First-principles data

DFT-r2SCAN gives K$_4$LiReO$_6$ in C2/m an enthalpy of formation of -1.9 eV/atom. DFT-r2SCAN gives Mo$_2$Co$_3$Rh$_3$ in Amm2 an enthalpy of formation of -0.1 eV/atom. r²SCAN+rVV10 gives K$_2$In$_3$GaI$_6$ in C2/m an enthalpy of formation of -0.8 eV/atom. r²SCAN+rVV10 predicts that NaC$_3$H$_2$O$_3$N$_3$·H$_2$O in P$\bar{1}$ has an enthalpy of formation of -0.9 eV/atom. r²SCAN+rVV10 predicts that RbCaBiI$_6$ in P312 has an enthalpy of formation of -1.2 eV/atom. r²SCAN+rVV10 predicts that CaSn$_4$Te$_5$ in Immm has an enthalpy of formation of -0.6 eV/atom. DFT-r2SCAN gives Sc2RuIr in P4/mmm an enthalpy of formation of -0.9 eV/atom. r²SCAN+rVV10 predicts that Pt$_2$AuBi$_4$ in Fd$\bar{3}$m has an enthalpy of formation of -0.1 eV/atom.